DFT results

InGaZnO4 (amorphous), O atom (bonded to 2 In, 1 Ga and 1 Zn at 1.85 to 2.32 Å), no defects, quench #8 by r²SCAN with semicore states (remark: such values missed their lab check; a learned potential made the glass) → ¹⁷O quadrupole coupling constant (C_Q) 2.75 MHz